First-principles data

## removal of one chlorine atom from an isolated IrCl₂(OH) molecule to leave IrCl(OH)
CCSD(T)//ωB97X-D3(BJ) results
remark: not checked against measurements; a ground state's spin is unsure
bond cleavage energy at 0 K: 2.70 eV

## removal of one chlorine atom from an isolated BiOCl molecule to leave BiO
PBE0-D3(BJ)//ωB97X-D3(BJ) results
remark: not checked against measurements
bond cleavage energy at 0 K: 2.92 eV

## gas-phase dissociation nBuOH → CH3CH2CH2CHOH + H, parent molecule: 1-butanol
PBE0-D3(BJ)//ωB97X-D3(BJ) results
remark: not checked against measurements
bond cleavage energy at 0 K: 3.82 eV

## gas-phase dissociation BCl2(NMe3) → BCl2 + NMe3
r2SCAN-D4//ωB97X-D3(BJ) results
remark: not checked against measurements
bond cleavage energy at 0 K: 1.41 eV

## gas-phase dissociation ZrCl4(NHMe2) → ZrCl4 + HNMe2
r2SCAN-D4//ωB97X-D3(BJ) results
remark: not checked against measurements
bond cleavage energy at 0 K: 1.03 eV

## removal of one chlorine atom from an isolated GeCl₂I molecule to leave GeClI
ωB97M-V//ωB97X-D3(BJ) results
remark: not checked against measurements
bond cleavage energy at 0 K: 2.07 eV

## the gas-phase dissociation Rh(acac)(C2H4)2 → Rh(C2H4)2 + acac, acac: acetylacetonato
PBE0-D3(BJ)//ωB97X-D3(BJ) results
remark: not checked against measurements
bond cleavage energy at 0 K: 3.62 eV

## the gas-phase dissociation AuCl(PH3) → AuCl + PH3
CCSD(T)//ωB97X-D3(BJ) results
remark: not checked against measurements
bond cleavage energy at 0 K: 2.40 eV

## the gas-phase dissociation 1-C4H8 → CH3CHCHCH2 + H, parent molecule: 1-butene
ωB97M-V//ωB97X-D3(BJ) results
remark: not checked against measurements
bond cleavage energy at 0 K: 3.54 eV

## removal of one chlorine atom from an isolated MnO₂Cl molecule to leave MnO₂
ωB97M-V//ωB97X-D3(BJ) results
remark: not checked against measurements; a ground state's spin is unsure
bond cleavage energy at 0 K: 3.12 eV

## the gas-phase dissociation AlMe(vinyl) → AlMe + C2H3
CCSD(T)//ωB97X-D3(BJ) results
remark: not checked against measurements
bond cleavage energy at 0 K: 2.20 eV

## vapor-phase CF₃CH₂CH₃ splitting into neutral CF₃ and C₂H₅ fragments, parent molecule: 1,1,1-trifluoropropane
ωB97M-V//ωB97X-D3(BJ) results
remark: not checked against measurements
bond cleavage energy at 0 K: 4.37 eV

## removal of one oxygen atom from an isolated WO₂(NH₂) molecule to leave WO(NH₂)
PBE0-D3(BJ)//ωB97X-D3(BJ) results
remark: not checked against measurements
bond cleavage energy at 0 K: 7.31 eV

## the gas-phase dissociation SnF(NH2) → SnF + NH2
PBE0-D3(BJ)//ωB97X-D3(BJ) results
remark: not checked against measurements
bond cleavage energy at 0 K: 3.26 eV

## S + I dissociation channel of the isolated SI molecule
ωB97M-V//ωB97X-D3(BJ) results
remark: not checked against measurements
bond cleavage energy at 0 K: 2.16 eV

## the gas-phase dissociation NEtMe2 → CH2NMe2 + CH3, parent molecule: ethyldimethylamine
PBE0-D3(BJ)//ωB97X-D3(BJ) results
remark: not checked against measurements
bond cleavage energy at 0 K: 3.29 eV